r2SCAN meta-GGA gives KBaAgSnTe4 [I222] an E$_{form}$ of -0.90 eV atom⁻¹.
r2SCANh gives monoclinic BiCu$_{23}$GaAs$_{6}$PS$_{32}$ [Cm, No. 8] an E$_{form}$ of -0.32 eV atom⁻¹.
r2SCAN+rVV10 predicts that InZr3Te6 [P-31m] has an E$_{form}$ of -0.91 eV atom⁻¹.
r2SCAN+rVV10 gives half-Heusler YPdSb an E$_{form}$ of -1.24 eV atom⁻¹.